First-principles data

The (100) surface of FeGe2 in I4/mcm (11.6 Å film) was studied in PBEsol, where its E_vac − EF equals 4.76 eV. The (100) surface of TaNb2Ru5 in Pbam (10.8 Å film) was studied in HISS (remark: doubtful: it includes the strain energy of another functional's geometry), where its specific surface energy equals 3.37 J m⁻². The neutral V_{Si} defect (site 1 of 7) in GeSi5 in C222 (48-atom cell, Si-rich) was studied in HSE06 (remark: doubtful: it includes the strain energy of another functional's geometry), where its E_f equals 4.32 eV. AgIn2Ni in Imm2 was studied in r²SCAN+rVV10, where its ΔEf equals -0.06 eV atom⁻¹. In2Ir2La(100) surface in I4/mmm (6.4 Å film) was studied in PBEsol, where its E_vac − EF equals 4.09 eV. Within r²SCAN+D4, the neutral Ba_{La} defect in BaLaNO in R3m (28-atom cell) is found to have a theoretical widest DOS gap near the Fermi level EF of 1.209 eV and a theoretical electronic gap between occupied and empty levels of 0.000 eV. Within r2SCAN, the Ge_{Si} defect (next to 6 Sc and 3 Zr) in ScSiZr in P31m (1 in 18) is found to have a substitutional energy of -0.14 eV. A neutral P vacancy in SrLaPSe in R3m (28-atom cell) was studied in HSE06 (remark: doubtful: the k-mesh, or the interpolation on it, may be too coarse), where its theoretical widest DOS gap near the Fermi level EF equals 1.480 eV and its net μ_spin per cell equals 0.250 μ_B.